Simulation summary

La on B's site in BN (F-43m) (charge +2) was studied in HSE06 (partly with r²SCAN force constants) + T-matrix (remark: not checked against measurements; the defect's scattering is probably a little low; a charged defect's resonance can depend on the cell's size; from a small supercell, whose images affect the defect strongly), where its lowest phonon scattering resonance frequency (sharp or broad) from phase-shift analysis equals 4.7 THz. acid hydrolysis of the Si–Ge bond in the SiGe cluster model SiH2(OH)-GeH3 by aqueous H3O⁺ (3 additional explicit water molecules, 1 M etchant, direct pathway without adduct formation) was studied in PBE0-D3(BJ)/SMD//B3LYP-D4 (remark: this method missed its lab check; the change with temperature is unreliable; probably too high, as the hydronium must stay beside the bond; ωB97M-V's barriers for Ge and SiGe are far above those from measured etch rates), where its log10 of the pseudo-first-order Eyring rate constant per bond in s⁻¹ at 80 °C and 1 mol/L etchant equals -8.1 and its log10 of the pseudo-first-order Eyring rate constant per bond in s⁻¹ at 160 °C and 1 mol/L etchant equals -6.0.